First-principles data

With r2SCAN+rVV10, we obtain for the etch step (*O)3SiF + FNO(g) → (*O)2SiF2 + *ONO (FNO breaking the Si-O back bond) on amorphous SiO2 with 4.1 F per nm² (at the Si that starts bonded to F at 1.56, O at 1.61, O at 1.62 and O at 1.64 Å, whose 1.64 Å bond breaks, 1.45 nm² cell) (remark: one patch of a glass that a learned potential made; one site of one small amorphous model; the surface is metastable, as it has a lower form; charges from the smooth valence density) a total Bader charge of the atoms that came from the gas (at the transition state) of -0.28 e and a total Bader charge of the atoms that came from the gas (with the products adsorbed) of -0.58 e.